{"compound": "amorphous InGaZnO4 with a low mass density of 5.24 g cm⁻³", "system": "O atom (bonded to 2 In and 1 Zn; 4.00 Å from the defect) at an O vacancy holding two H (charge +2; as one H on metal and a hydroxyl; the missing O was bonded to 2 Ga and 1 Zn; nearest metals Ga at 1.8 Å, Zn at 2.0 Å, Ga at 2.7 Å, Zn at 3.1 Å and Zn at 3.6 Å)", "method": "r²SCAN", "remark": "such values missed their lab check; a learned potential made the glass", "quadrupole coupling C_Q of ¹⁷O [MHz]": -2.93, "field-gradient asymmetry η": 0.86}